Calculated properties

## Ba4HfIr2O12 (R-3m)
r²SCAN results
shear modulus: 64 GPa
Young's modulus: 162 GPa

## chromium tin oxide (CrSn₂O₆) (P-42₁m, #113)
r²SCAN+U+rVV10 results
formation energy: -1.99 eV per atom